Calculations on ZrSeS4 in P2/m with rVV10 (remark: doubtful) yield a hole effective mass (harmonic mean over directions) of 0.812 m0.
Calculations on LiMgN3O6 in R3m with TASK (remark: doubtful) yield a hole effective mass (harmonic mean over directions) of 2.765 m0.
Calculations on ordered Zn0.5Cd0.5HOF in Pm with PBEsol+D3(BJ) yield a hole effective mass (harmonic mean over directions) of 1.597 m0.
Calculations on BaMg3Te4 in P4/mmm with TASK yield a hole effective mass (harmonic mean over directions) of 0.418 m0.
Calculations on KTlTeSe4 in Cm with r2SCAN+SOC (remark: doubtful) yield a hole effective mass (harmonic mean over directions) of 0.742 m0.
Calculations on Ca2PbTe3 in P-3m1 with LDA yield a hole effective mass (harmonic mean over directions) of 0.258 m0.
Calculations on In5GaP6 in P31m with r2SCAN yield a hole effective mass (harmonic mean over directions) of 0.220 m0.
Calculations on Ti4Pt4Sn3Si in P-43m with r2SCAN yield a hole effective mass (harmonic mean over directions) of 0.688 m0, a GH of 66.33 GPa, a Hill-averaged Young's modulus of 174.5 GPa, a max. Γ phonon freq. (computed cell) of 318.7 cm-1, an energy relative to the composition-weighted average of TiPtSn and TiPtSi in their F-43m forms of 14.70 meV atom⁻¹ and a νH of 0.316.
Calculations on CsOsF6 (cesium hexafluoroosmate(V)) in R-3m with r2SCAN (remark: doubtful) yield a hole effective mass (harmonic mean over directions) of 8.638 m0.
With LDA, we obtain for Ti4Ni3PtGe4 in P-43m a hole effective mass (harmonic mean over directions) of 0.775 m0 and an energy relative to the composition-weighted average of TiPtGe and TiNiGe in their F-43m forms of 19.15 meV atom⁻¹.
Calculations on Cs2SeF2Br2Cl2 in Fmmm with PBEsol yield a hole effective mass (harmonic mean over directions) of 2.218 m0 and a max. Γ phonon freq. (computed cell) of 447.1 cm-1.
Calculations on B6AsN5 in P31m with PBEsol yield a hole effective mass (harmonic mean over directions) of 0.664 m0, a GH of 281.4 GPa, a Hill-averaged Young's modulus of 646.4 GPa, a max. Γ phonon freq. (computed cell) of 1026 cm-1, an energy relative to the composition-weighted average of BN and BAs in their P63mc forms of 421.3 meV atom⁻¹ and a νH of 0.148.
With r2SCAN, we obtain for CaTlInBrCl3 in Cm (remark: doubtful) a hole effective mass (harmonic mean over directions) of 2.904 m0.
Calculations on Hf4SSe7 in P3m1 with r2SCAN+D3(BJ) yield a hole effective mass (harmonic mean over directions) of 0.289 m0.
Calculations on CsKLi2ZrTe4 in P2 with PBEsol yield a hole effective mass (harmonic mean over directions) of 0.640 m0, a GH of 7.75 GPa, a Hill-averaged Young's modulus of 19.54 GPa, a νH of 0.261 and a longitudinal sound speed in the polycrystalline material of 2.405 km s⁻¹.
Calculations on Na2AuBr in Fm-3m with r2SCAN yield a hole effective mass (harmonic mean over directions) of 0.385 m0, a GH of 8.65 GPa, a Hill-averaged Young's modulus of 23.19 GPa, an elastic tensor component C11 of 58.27 GPa and an elastic tensor component C12 of 7.16 GPa.
Calculations on CaZn3SSe3 in P3m1 with optB88-vdW yield a hole effective mass (harmonic mean over directions) of 0.569 m0.
Calculations on La3NOSeS in Cm with r2SCAN (remark: doubtful) yield a hole effective mass (harmonic mean over directions) of 1.606 m0.
Calculations on ScTaO4 (scandium tantalate) in P21/c with MGGAC yield a hole effective mass (harmonic mean over directions) of 2.489 m0.
With mBEEF, we obtain for GaAlB2N4 in R3m a hole effective mass (harmonic mean over directions) of 0.626 m0.
Calculations on Cd2Pb2SeTe3 in P3m1 with WC yield a hole effective mass (harmonic mean over directions) of 0.939 m0.
With HSE06+D3(BJ), we obtain for InAt3 in C2/m a hole effective mass (harmonic mean over directions) of 0.903 m0, a GH of 9.24 GPa, a Hill-averaged Young's modulus of 23.48 GPa and a νH of 0.271.
With LDA, we obtain for ordered Zn0.2Cd0.8Se0.2Te0.8 in Imm2 a hole effective mass (harmonic mean over directions) of 0.105 m0.
With MGGAC, we obtain for Sc2Se2Te in R-3m a hole effective mass (harmonic mean over directions) of 0.330 m0.
Calculations on Ba2Cu2STe2 in C2/m with r2SCAN yield a hole effective mass (harmonic mean over directions) of 0.625 m0 and a max. Γ phonon freq. (computed cell) of 253.1 cm-1.
With optB88-vdW, we obtain for HfTi2GeC4 in P3m1 (remark: doubtful) a hole effective mass (harmonic mean over directions) of 1.596 m0.
Calculations on CsLiTeCl6 in P312 with LDA (remark: doubtful) yield a hole effective mass (harmonic mean over directions) of 5.698 m0.
With PBEsol, we obtain for SrPbBr4 in P4/mmm (remark: doubtful) a hole effective mass (harmonic mean over directions) of 0.956 m0.
Calculations on CsFeF6 in R-3m with r2SCAN yield a hole effective mass (harmonic mean over directions) of 5.344 m0 and a largest local magnetic moment (spin contribution) of 2.410 μB.
With rVV10, we obtain for Mg2HgI6 in C2/m (remark: doubtful) a hole effective mass (harmonic mean over directions) of 1.697 m0.
Calculations on AlSiS3 in P-31m with r2SCAN+D3(BJ) yield a hole effective mass (harmonic mean over directions) of 1.323 m0.
With PBEsol, we obtain for InGa5P6 in P3m1 a hole effective mass (harmonic mean over directions) of 0.304 m0, a GH of 47.20 GPa, a Hill-averaged Young's modulus of 118.4 GPa, an elastic tensor component C11 of 147.8 GPa and an elastic tensor component C12 of 51.34 GPa.